1. orthorhombic Pd2Te (Pnma), (011) surface: r2SCAN surface energy 0.36 J/m²
2. trigonal TmAgTe2 (P3m1), (01-11) surface: r2SCAN+rVV10 (remark: may be polar) surface energy 0.45 J/m²
3. tetragonal Mg4Rh3Zn (I4/mmm), (112) surface: the study of adsorption in BEEF-vdW (on RPBE's structures) spread of the adsorption energy of OH over BEEF-vdW's ensemble 0.27 eV, spread of the adsorption energy of Cl over BEEF-vdW's ensemble 0.16 eV, spread of the adsorption energy of Cl less that of OH over BEEF-vdW's ensemble 0.20 eV
4. hexagonal YRh3 (P63/mmc): r2SCAN+rVV10 bulk modulus 187 GPa
5. La5Au2 (C2/c), (11-1) surface: r2SCAN work function 2.77 eV
6. orthorhombic MgPd2In3 (Cmcm), (001) surface: r2SCAN surface energy 0.90 J/m²
7. BaBi3Fe3TiO12 (R3): r2SCAN bulk modulus 105 GPa
8. orthorhombic TaReSi (Pnma): r2SCAN density 14.45 g/cm³, energy above competing phases 98 meV/atom, cohesive energy 7.17 eV/atom, states at Fermi level 0.49 per eV per atom
9. Zn2TeCl3 (P21/c), (10-2) surface, against: TiO2: r2SCAN+rVV10 semilocal ionisation energy 7.14 eV, semilocal electron affinity 4.35 eV
10. cubic LiMgPdSb (F-43m), (110) surface: r2SCAN+rVV10 surface energy 0.59 J/m²
11. orthorhombic NbCoB3 (Cmcm): r2SCAN magnetic moment 0.00 μB per atom
12. tetragonal CaPd4P3 (P4/mmm), (102) surface: the study of adsorption in HSE06 (starting from r2SCAN's structures) adsorption energy of OH by HSE06 -0.28 eV, adsorption energy of O by HSE06 -1.13 eV, adsorption energy of O less that of OH by HSE06 -0.85 eV